First-principles data

Within r²SCAN, cubic ZrRhSb (space group F-43m) (remark: signs depend on the cell's orientation) is found to have an ionic contribution to the Pockels coefficient r41 of -1.19 pm/V.

Within r²SCAN, tetragonal ZnInAlS₄ (space group I-4) (remark: signs depend on the cell's orientation) is found to have an ionic contribution to the Pockels coefficient r41 of -0.67 pm/V, an ionic contribution to the Pockels coefficient r63 of -0.43 pm/V, an ionic contribution to the Pockels coefficient r51 of 0.08 pm/V and an ionic contribution to the Pockels coefficient r13 of 0.16 pm/V.

orthorhombic Sr₂Si₅N₈ (space group Pmn2₁) was studied in r²SCAN (remark: signs depend on the cell's orientation), where its ionic contribution to the Pockels coefficient r23 equals 0.53 pm/V, its ionic contribution to the Pockels coefficient r13 equals 0.16 pm/V, its ionic contribution to the Pockels coefficient r33 equals -0.48 pm/V, its ionic contribution to the Pockels coefficient r42 equals 0.10 pm/V and its ionic contribution to the Pockels coefficient r51 equals -0.47 pm/V.

Within r2SCAN and r2SCAN+rVV10, tetragonal Sr₅OS₄ (space group I4) (remark: signs depend on the cell's orientation) is found to have an ionic contribution to the Pockels coefficient r51 of 0.74 pm/V, an ionic contribution to the Pockels coefficient r13 of 0.67 pm/V, an ionic contribution to the Pockels coefficient r33 of 0.15 pm/V and an ionic contribution to the Pockels coefficient r41 of -0.04 pm/V.

Within r2SCAN and r2SCAN+rVV10, triclinic GeSbF₅ (space group P1) (remark: signs depend on the cell's orientation) is found to have an ionic contribution to the Pockels coefficient r42 of -6.10 pm/V, an ionic contribution to the Pockels coefficient r51 of -5.38 pm/V, an ionic contribution to the Pockels coefficient r33 of -4.99 pm/V, an ionic contribution to the Pockels coefficient r12 of -3.45 pm/V, an ionic contribution to the Pockels coefficient r31 of -2.65 pm/V and an ionic contribution to the Pockels coefficient r62 of 2.25 pm/V.

Within r²SCAN, AgMgInF6 (space group P42nm) (remark: signs depend on the cell's orientation) is found to have an ionic contribution to the Pockels coefficient r51 of -0.28 pm/V, an ionic contribution to the Pockels coefficient r33 of 0.00 pm/V and an ionic contribution to the Pockels coefficient r13 of -0.33 pm/V.

Within r2SCAN and r2SCAN+rVV10, monoclinic KNdSiS₄ (space group P2₁) (remark: signs depend on the cell's orientation) is found to have an ionic contribution to the Pockels coefficient r22 of -0.64 pm/V, an ionic contribution to the Pockels coefficient r32 of 0.71 pm/V, an ionic contribution to the Pockels coefficient r12 of 0.78 pm/V, an ionic contribution to the Pockels coefficient r52 of -0.61 pm/V, an ionic contribution to the Pockels coefficient r43 of 0.08 pm/V and an ionic contribution to the Pockels coefficient r61 of -0.05 pm/V.

Within r²SCAN, hexagonal In₃PO₄ (space group P6₃) (remark: signs depend on the cell's orientation) is found to have an ionic contribution to the Pockels coefficient r51 of 5.65 pm/V, an ionic contribution to the Pockels coefficient r33 of 2.55 pm/V, an ionic contribution to the Pockels coefficient r13 of 0.82 pm/V and an ionic contribution to the Pockels coefficient r41 of 0.56 pm/V.

orthorhombic LiP₅ (space group Pna2₁) was studied in r²SCAN (remark: signs depend on the cell's orientation), where its ionic contribution to the Pockels coefficient r33 equals -1.04 pm/V, its ionic contribution to the Pockels coefficient r42 equals 0.88 pm/V, its ionic contribution to the Pockels coefficient r51 equals 0.38 pm/V, its ionic contribution to the Pockels coefficient r23 equals -0.15 pm/V and its ionic contribution to the Pockels coefficient r13 equals -0.08 pm/V.

HgBeS2 (space group Cm) was studied in r²SCAN (remark: signs depend on the cell's orientation), where its ionic contribution to the Pockels coefficient r42 equals 8.08 pm/V, its ionic contribution to the Pockels coefficient r11 equals -3.87 pm/V, its ionic contribution to the Pockels coefficient r62 equals 3.22 pm/V, its ionic contribution to the Pockels coefficient r31 equals 2.16 pm/V, its ionic contribution to the Pockels coefficient r21 equals 1.89 pm/V and its ionic contribution to the Pockels coefficient r51 equals -1.65 pm/V.

Within r²SCAN, monoclinic ordered CuGa₀.₅Al₀.₅SeS (space group C2) (remark: signs depend on the cell's orientation) is found to have an ionic contribution to the Pockels coefficient r43 of 0.67 pm/V, an ionic contribution to the Pockels coefficient r32 of 0.60 pm/V, an ionic contribution to the Pockels coefficient r61 of -0.77 pm/V, an ionic contribution to the Pockels coefficient r12 of -0.71 pm/V, an ionic contribution to the Pockels coefficient r22 of -0.03 pm/V and an ionic contribution to the Pockels coefficient r41 of -0.03 pm/V.

cinnabar-type HgSe (space group P3221) was studied in r2SCAN and r2SCAN+rVV10 (remark: signs depend on the cell's orientation), where its ionic contribution to the Pockels coefficient r11 equals 2.68 pm/V and its ionic contribution to the Pockels coefficient r41 equals -0.94 pm/V.

tetragonal NbP₂S₈ (space group P-4n2) was studied in r²SCAN (remark: signs depend on the cell's orientation), where its ionic contribution to the Pockels coefficient r51 equals -1.27 pm/V and its ionic contribution to the Pockels coefficient r13 equals -0.77 pm/V.

monoclinic SrAs₂O₄ (space group C2) was studied in r2SCAN and r2SCAN+rVV10 (remark: signs depend on the cell's orientation), where its ionic contribution to the Pockels coefficient r22 equals -3.99 pm/V, its ionic contribution to the Pockels coefficient r32 equals 1.34 pm/V, its ionic contribution to the Pockels coefficient r12 equals 0.67 pm/V, its ionic contribution to the Pockels coefficient r61 equals 0.10 pm/V, its ionic contribution to the Pockels coefficient r52 equals -0.26 pm/V and its ionic contribution to the Pockels coefficient r43 equals 0.20 pm/V.

Within r2SCAN and r2SCAN+rVV10, Al2TeS2 (space group I41md) (remark: signs depend on the cell's orientation) is found to have an ionic contribution to the Pockels coefficient r51 of -0.68 pm/V, an ionic contribution to the Pockels coefficient r33 of -0.21 pm/V and an ionic contribution to the Pockels coefficient r13 of -0.40 pm/V.

Within r²SCAN, monoclinic Ca₂VO₃(AsO₄) (space group Cm) (remark: signs depend on the cell's orientation) is found to have an ionic contribution to the Pockels coefficient r11 of -1.28 pm/V, an ionic contribution to the Pockels coefficient r13 of 0.82 pm/V, an ionic contribution to the Pockels coefficient r51 of 0.24 pm/V, an ionic contribution to the Pockels coefficient r62 of 0.62 pm/V, an ionic contribution to the Pockels coefficient r42 of 0.72 pm/V and an ionic contribution to the Pockels coefficient r23 of 0.63 pm/V.

Within r²SCAN, CdZnS2 (space group P-4m2) (remark: signs depend on the cell's orientation) is found to have an ionic contribution to the Pockels coefficient r51 of 1.02 pm/V and an ionic contribution to the Pockels coefficient r13 of 0.63 pm/V.

orthorhombic Zn(NH₃)CO₃ (space group Pna2₁) was studied in r2SCAN and r2SCAN+rVV10 (remark: signs depend on the cell's orientation), where its ionic contribution to the Pockels coefficient r42 equals -1.61 pm/V, its ionic contribution to the Pockels coefficient r33 equals -1.62 pm/V, its ionic contribution to the Pockels coefficient r23 equals -0.54 pm/V, its ionic contribution to the Pockels coefficient r13 equals 0.13 pm/V and its ionic contribution to the Pockels coefficient r51 equals -0.40 pm/V.

Within r2SCAN and r2SCAN+rVV10, r-boron nitride (remark: signs depend on the cell's orientation) is found to have an ionic contribution to the Pockels coefficient r22 of -1.25 pm/V, an ionic contribution to the Pockels coefficient r33 of -0.35 pm/V, an ionic contribution to the Pockels coefficient r51 of 0.12 pm/V and an ionic contribution to the Pockels coefficient r13 of 0.06 pm/V.

cubic TaMnFeGe (space group F-43m) was studied in r²SCAN (remark: signs depend on the cell's orientation), where its ionic contribution to the Pockels coefficient r41 equals -0.22 pm/V.

Within r2SCAN and r2SCAN+rVV10, tetragonal silicon ditelluride (space group I-42d) (remark: signs depend on the cell's orientation) is found to have an ionic contribution to the Pockels coefficient r41 of -1.58 pm/V and an ionic contribution to the Pockels coefficient r63 of -0.60 pm/V.

Within r2SCAN and r2SCAN+rVV10, gamma-selenium dioxide (remark: signs depend on the cell's orientation) is found to have an ionic contribution to the Pockels coefficient r51 of -8.16 pm/V, an ionic contribution to the Pockels coefficient r33 of -6.21 pm/V, an ionic contribution to the Pockels coefficient r13 of -2.10 pm/V, an ionic contribution to the Pockels coefficient r42 of -1.94 pm/V and an ionic contribution to the Pockels coefficient r23 of 0.77 pm/V.

rhombohedral Mg₂ScNbO₆ (space group R3) was studied in r²SCAN (remark: signs depend on the cell's orientation), where its ionic contribution to the Pockels coefficient r33 equals 11.0 pm/V, its ionic contribution to the Pockels coefficient r51 equals 2.66 pm/V, its ionic contribution to the Pockels coefficient r22 equals -1.54 pm/V, its ionic contribution to the Pockels coefficient r13 equals 1.64 pm/V, its ionic contribution to the Pockels coefficient r11 equals 0.87 pm/V and its ionic contribution to the Pockels coefficient r41 equals 0.24 pm/V.

rhombohedral BaSrBiSbO₆ (space group R3) was studied in r²SCAN (remark: signs depend on the cell's orientation), where its ionic contribution to the Pockels coefficient r33 equals -2.74 pm/V, its ionic contribution to the Pockels coefficient r41 equals -1.60 pm/V, its ionic contribution to the Pockels coefficient r22 equals -1.38 pm/V, its ionic contribution to the Pockels coefficient r51 equals 1.22 pm/V, its ionic contribution to the Pockels coefficient r11 equals 0.81 pm/V and its ionic contribution to the Pockels coefficient r13 equals -0.44 pm/V.

Within r²SCAN, huntite-type erbium aluminum borate (remark: signs depend on the cell's orientation) is found to have an ionic contribution to the Pockels coefficient r11 of -0.65 pm/V and an ionic contribution to the Pockels coefficient r41 of -0.11 pm/V.

orthorhombic Ga2Se3 (space group Imm2) was studied in r2SCAN and r2SCAN+rVV10 (remark: signs depend on the cell's orientation), where its ionic contribution to the Pockels coefficient r51 equals 1.37 pm/V, its ionic contribution to the Pockels coefficient r13 equals 0.40 pm/V, its ionic contribution to the Pockels coefficient r42 equals -0.03 pm/V, its ionic contribution to the Pockels coefficient r23 equals 0.03 pm/V and its ionic contribution to the Pockels coefficient r33 equals 0.02 pm/V.

In7GeIrO8 (space group F-43m) was studied in r²SCAN (remark: signs depend on the cell's orientation), where its ionic contribution to the Pockels coefficient r41 equals -1.36 pm/V.

Within r2SCAN and r2SCAN+rVV10, tetragonal BaLa₂Se₄ (space group I-42d) (remark: signs depend on the cell's orientation) is found to have an ionic contribution to the Pockels coefficient r41 of -0.62 pm/V and an ionic contribution to the Pockels coefficient r63 of 0.42 pm/V.

orthorhombic Ca₂BiO₂(AsO₄) (space group Cmc2₁) was studied in r²SCAN (remark: signs depend on the cell's orientation), where its ionic contribution to the Pockels coefficient r13 equals 0.95 pm/V, its ionic contribution to the Pockels coefficient r23 equals 0.56 pm/V, its ionic contribution to the Pockels coefficient r51 equals 0.31 pm/V, its ionic contribution to the Pockels coefficient r33 equals -0.29 pm/V and its ionic contribution to the Pockels coefficient r42 equals 0.41 pm/V.

monoclinic ordered Ga₀.₇₅Al₀.₂₅N (space group Pm) was studied in r²SCAN (remark: signs depend on the cell's orientation), where its ionic contribution to the Pockels coefficient r11 equals 1.12 pm/V, its ionic contribution to the Pockels coefficient r31 equals -0.65 pm/V, its ionic contribution to the Pockels coefficient r21 equals -0.63 pm/V, its ionic contribution to the Pockels coefficient r62 equals -0.39 pm/V, its ionic contribution to the Pockels coefficient r53 equals -0.39 pm/V and its ionic contribution to the Pockels coefficient r33 equals 0.03 pm/V.

Within r²SCAN, Zr2RuPdSb2 (space group I-42d) (remark: signs depend on the cell's orientation) is found to have an ionic contribution to the Pockels coefficient r63 of 1.45 pm/V and an ionic contribution to the Pockels coefficient r41 of 1.04 pm/V.

Within r2SCAN and r2SCAN+rVV10, trigonal HgGeS (space group P3m1) (remark: signs depend on the cell's orientation) is found to have an ionic contribution to the Pockels coefficient r22 of 1.37 pm/V, an ionic contribution to the Pockels coefficient r33 of 1.69 pm/V, an ionic contribution to the Pockels coefficient r51 of 1.85 pm/V and an ionic contribution to the Pockels coefficient r13 of 0.60 pm/V.